Simulation summary

Crystal	Space group	Theory	E_form [eV per atom]
Al2HLiO4	R-3m, No. 166	r²SCAN	-2.67
GeOTi3	Cmcm, No. 63	r²SCAN	-1.54
At2Zr	P6_3/mmc, No. 194	HSE06+D3	-0.75
AcO4Ta	P2_1/c, No. 14	r²SCAN	-3.50
ScSe2	Pnnm, No. 58	r²SCAN	-1.58
GeK7O8P	P2_1, No. 4	HSE	-1.92
Nb12SnGe3	Fm-3	r²SCAN	-0.30
AlCo2La2	C2/c, No. 15	r²SCAN	-0.13
MoO(SO4)	P21/m	r2SCAN+U	-1.72
LiPd2RhRu4	P-3m1, No. 164	r²SCAN	-0.09
ordered Sn0.5Ge0.5Se	R3m, No. 160	HSE06+D3	-0.33
Cl6KV	C2/c, No. 15	r2SCAN+rVV10	-1.55
B12Li5Si2	P2_1/m, No. 11	r²SCAN	-0.21
AlC3NSi3	P3m1, No. 156	HSE	-0.56
F4LiLu	Pnma, No. 62	r²SCAN	-3.95
HgAsP	I212121	r²SCAN	0.04